First-principles data

We ran PBEsol on CoPtCu in P3m1 and found that its net magnetic moment is 0.6 μB/atom.
When FeSe in Cmme (at a pressure of 2 GPa) is calculated with LDA, the net magnetic moment is 0.0 μB/atom.
When CuGaO2 in P3m1 is calculated with PBE+D3(BJ), the net magnetic moment is 0.0 μB/atom.
We ran PBE+D3(BJ) on VSnS4 in P2/m (-3% equibiaxial strain in (100)) and found that its net magnetic moment is 0.1 μB/atom.
We ran PBE on Ca2CrReO6 in Fm-3m (in the Sr2CrReO6 lattice) (remark: doubtful) and found that its net magnetic moment is 0.1 μB/atom.
When Co3Ni3Cd2N2 in P4mm is calculated with r2SCAN, the net magnetic moment is 0.4 μB/atom.
When VPtSe4 in P2/m (at a pressure of 6 GPa) is calculated with PBEsol, the net magnetic moment is 0.2 μB/atom.
When Ta3Mn8Hg in Cm is calculated with PBE, the net magnetic moment is 0.0 μB/atom.
When Sr3CoIrO6 in R-3c (+3% equibiaxial strain in (0001)) is calculated with PBEsol, the net magnetic moment is 0.4 μB/atom.
When Ru3O4 in Fd-3m (in the Fe3O4 lattice) is calculated with PBEsol, the net magnetic moment is 0.1 μB/atom.
We ran r2SCAN on BiNiTiO5 in P-1 and found that its net magnetic moment is 0.1 μB/atom.
We ran PBE on ordered Na0.5Li0.5MnO2 in P2/m and found that its net magnetic moment is 1.0 μB/atom.
We ran r2SCAN on Cs2V5O13 in I4mm and found that its net magnetic moment is 0.0 μB/atom.
When BaPbFeBiO6 in F-43m is calculated with LAK, the net magnetic moment is 0.3 μB/atom.
We ran PBE+U on TaCr3O8 in Pc and found that its net magnetic moment is 0.6 μB/atom.
When L12 Fe3Al in Pm-3m (spins ferromagnetic) is calculated with r2SCAN+rVV10, the net magnetic moment is 1.8 μB/atom. Measurements on Fe3Al (Fm-3m) find a saturation moment per atom of 1.3 μB.
We ran PBEsol on CsMnSb in P4/nmm and found that its net magnetic moment is 0.0 μB/atom.
When Li2CrF5 in C2/c is calculated with PBE+U, the net magnetic moment is 0.4 μB/atom.
We ran PBEsol on Co2PtNi2 in R3m ((11-20) biaxial strain, ε_∥ = +3.6%, ε_⊥ = 0) and found that its net magnetic moment is 1.0 μB/atom.
When SrMn12Fe in Fm-3c is calculated with PBE, the net magnetic moment is 0.0 μB/atom.
When ZnNi2O4 spinel (AFM stacking of FM (001) layers) is calculated with PBEsol, the net magnetic moment is 0.0 μB/atom.
We ran PW91 on MnPtPdNi in Pmmm and found that its net magnetic moment is 1.2 μB/atom.
When VO2 in I4/m (spins ferromagnetic) is calculated with PBE, the net magnetic moment is 0.3 μB/atom.
We ran rev-vdW-DF2 on NiPSe3 in C2/m (on the lattice of NiPS3) and found that its net magnetic moment is 0.0 μB/atom.
We ran LDA (VWN) on AgNi in P4/mmm (under uniaxial strain of +1.2% in the [001] direction) and found that its net magnetic moment is 0.1 μB/atom.
We ran PBE+rVV10L on MnCo6Pt in P4/mmm and found that its net magnetic moment is 1.3 μB/atom.
We ran LDA on B20 MnSi and found that its net magnetic moment is 0.5 μB/atom. When MnSi (P213) is measured, the saturation moment per atom is 0.2 μB (below Curie temperature).
When CoCu2Ni in Cm (in the CoPt2Ni lattice) is calculated with PBE, the net magnetic moment is 0.6 μB/atom.
We ran r2SCAN on TaFeGe in P-62m and found that its net magnetic moment is 0.6 μB/atom.
When Ni7Ru in Im-3m is calculated with PBEsol (remark: doubtful), the net magnetic moment is 0.5 μB/atom.
When NaYCr3O8 in P3m1 is calculated with PBE+U, the net magnetic moment is 0.5 μB/atom.
When VSn3S8 in P2/m is calculated with r2SCAN+rVV10, the net magnetic moment is 0.1 μB/atom.